Simulation summary

r2SCAN+rVV10 run on ruthenium ditelluride (RuTe₂) (P-3m1) finished: formation energy = -0.1 eV atom⁻¹ [experiment: RuTe2 (pyrite type, Pa-3): formation enthalpy = -179 kJ/mol (298 K)]
r2SCAN+U run on Ba3Cr2O8 (C2) finished: formation energy = -2.7 eV atom⁻¹
LDA run on Ni₂SiP₃ (Pm) finished: formation energy = -0.5 eV atom⁻¹
GGA-PBE run on NdCo₄B₄ (P4₂/n) finished: formation energy = -0.5 eV atom⁻¹
r²SCAN run on NaLi₂MnP₂ (I-42d) finished: formation energy = -0.6 eV atom⁻¹
r²SCAN run on MgVO₃ (R3c) finished: formation energy = -2.8 eV atom⁻¹
r²SCAN run on Rb2TaNbO6 (Pmm2) finished: formation energy = -2.8 eV atom⁻¹
r²SCAN run on Na₃LuSb₂ (P4₂/nmc) finished: formation energy = -0.7 eV atom⁻¹
r2SCAN+rVV10 run on LiBiS₂ (R-3m) finished: formation energy = -0.9 eV atom⁻¹
r2SCAN+U+rVV10 run on Sr₃Co₂O₅Cl₂ (Ccce) finished: formation energy = -2.3 eV atom⁻¹
r²SCAN run on TiNb₂Mo (Immm) finished: formation energy = -0.1 eV atom⁻¹
r2SCANh run on Li₄TiSe₄ (I-42m) finished: formation energy = -1.4 eV atom⁻¹
r2SCAN+rVV10 run on Li₅NS (P4/mmm) finished: formation energy = -0.9 eV atom⁻¹
GGA-PBE run on LaPt4Si2 (P42/mnm) finished: formation energy = -0.9 eV atom⁻¹
r²SCAN run on CaFeN (P42/mmc) finished: formation energy = -0.7 eV atom⁻¹
r²SCAN run on Ti₂Ni₅Pt (Cmcm) finished: formation energy = -0.6 eV atom⁻¹
r²SCAN run on ScAuGe (P6₃mc) finished: formation energy = -0.8 eV atom⁻¹
r2SCAN+U run on ZnFe₃O₄ (C2/c) finished: formation energy = -1.5 eV atom⁻¹
r²SCAN run on BaMg₃Se₄ (P-3m1) finished: formation energy = -1.6 eV atom⁻¹
r²SCAN run on spinel NiRh₂S₄ finished: formation energy = -0.6 eV atom⁻¹
r2SCAN+U run on LuFeF₆ (R-3) finished: formation energy = -3.5 eV atom⁻¹
r2SCAN+U run on K₂MgFeF₆ (P4/mmm) finished: formation energy = -3.2 eV atom⁻¹
r²SCAN run on ordered Ba₀.₅Sr₀.₅Cu₂O₂ (I-4m2) finished: formation energy = -1.5 eV atom⁻¹
r²SCAN run on LiLa₃O (Pm-3m) finished: formation energy = -1.2 eV atom⁻¹